formula, space group, case, functional, remark, result
AgCuIn2S4 (100), I-42m, 5.6 Å film, vdW-DF3-opt2, -, VBM depth below vacuum 6.04 eV
Ta5Nb4Pd, P4/mmm, "(101) surface, 12.8 Å film", HSE06, -, DOS within ~0.2 eV of EF 0.731 states/eV per atom
Ti4NiBi2, I4/mcm, -, PBEsol, -, DOS within ~0.4 eV of EF 1.098 states/eV per atom
Ca2GeS4 (001), Fddd, 11.3 Å film, PBEsol, -, conduction band minimum below the vacuum level 4.07 eV
Pb2CdSTe2 (10-10), P-3m1, 11.3 Å film, PBEsol, -, conduction band minimum below the vacuum level 4.32 eV
Ti5Si (100), Cmmm, 3.9 Å film, r2SCAN, -, specific surface energy 1.77 J/m²
BiIn2GaS6 (010), P21/m, 3.8 Å film, HSE06, -, specific surface energy 0.12 J/m²
Hf5VRu4 (110), P4/mmm, 4.5 Å film, PBEsol+DMFT, not the ground state, largest long-lived d-shell local moment in the paramagnetic state 0.572 Bohr magnetons; largest unscreened (instantaneous) d-shell local moment 2.083 Bohr magnetons; mass enhancement factor 1.144
La2PdAl6, P-3m1, "(10-10) surface, 10.5 Å film", PBEsol, -, DOS within ~0.2 eV of EF 0.504 states/eV per atom
Nb3V8Mo, P3m1, "Zr_Nb (next to 4 Nb and 12 V), 1 in 9", r2SCAN, -, substitution energy E_sub 0.46 eV
HfWRuC, P-6m2, -, r2SCAN, -, DOS within ~0.4 eV of EF 0.499 states/eV per atom
half-Heusler NbCoGe, -, -, HISS, -, calculated lowest direct bandgap 2.177 eV
Sr3In4Ge2, C2/m, -, PBEsol, -, heat of formation -0.48 eV atom⁻¹
Ni4Au2Cu3, C2/m, -, MACE-MPA-0 (machine-learned potential), -, heat of formation 0.06 eV atom⁻¹
Fe4Pt3Pd2 (001), C2/m, 7.7 Å film, PBEsol, -, E_vac − EF 4.95 eV
Zr3PdZn2, P4/mmm, "neutral Vac_Zn, 24-atom cell", HSEsol, -, DOS within ~0.4 eV of EF 0.664 states/eV per atom
ordered Cs0.5K0.5C (010), Pnma, 11.7 Å film, r2SCAN, -, conduction band minimum below the vacuum level 0.50 eV
Ti2Ru3Ni2Al3, P4mm, "neutral Vac_Ni (next to 8 Al, 4 Ni and 2 Ru), 40-atom cell", SG4, -, DOS within ~0.4 eV of EF 0.451 states/eV per atom
HfSn2PtS8, P3m1, "neutral Sn_S (site 7 of 8), 36-atom cell, from the pure elements", HSE06, doubtful: it includes the strain energy of another functional's geometry, E_form 2.11 eV
Hf2MoRu, P4/mmm, "neutral Ru_Hf, 32-atom cell, from the pure elements", MACE-MPA-0 (machine-learned potential), -, E_form 1.58 eV
NbCrPt6, P4/mmm, "V substituting for Cr, 1 in 4", PET-OMat-S (machine-learned potential), -, substitution energy E_sub -0.53 eV
ordered MoS1.75Te0.25, Cm, "neutral Te_S (site 5 of 7), 24-atom cell, from the pure elements", HSE06+D3(BJ), doubtful: it includes the strain energy of another functional's geometry, E_form 0.88 eV
La4Ni3O8, Fmmm, -, PBEsol+DMFT, -, largest long-lived d-shell local moment in the paramagnetic state 0.489 Bohr magnetons; largest unscreened (instantaneous) d-shell local moment 1.056 Bohr magnetons
TiNi12, I4/mmm, -, r2SCAN, -, cell length a 7.967 Å; cell parameter along the c axis 4.593 Å